First-principles data

[DFT-r2SCAN] Al2Pt (space group #225), Ar at an interstitial site (Ar_i), energetically most favorable site, Ar dislodges Pt and takes its place, 8 Al and 1 Pt around Ar, host Pt moved off regular sites: lowest of the three local vibrational mode energies of Ar (host atoms fixed) = 14 meV, energy quantum of the second-highest of the three localised argon vibrations with the host held fixed = 14 meV, highest Ar vibrational frequency ħω in the rigid-lattice approximation = 21 meV
[DFT-r2SCAN] W (space group Im-3m), Ar migration by the interstitial mechanism, at the highest saddle for diffusion in three dimensions, Ar next to 5 W: lower Ar vibrational frequency ħω normal to the jump path in a rigid host lattice = 56 meV, vibrational quantum of Ar for the higher of two modes orthogonal to the reaction coordinate (rigid host) = 63 meV